Simulation summary

At the r2SCAN+rVV10 level, LaTaO4 in P2/c shows an energy of formation of -3.57 eV/atom. According to r2SCAN, orthorhombic SrTm2O4 in Pnma has an energy of formation of -3.74 eV/atom. At the HSE06 level, cubic Sc3MoN4 in Pm-3m shows an energy of formation of -1.64 eV/atom. According to r2SCAN+rVV10, monoclinic Na3ErBr6 in P2_1/c has an energy of formation of -1.92 eV/atom.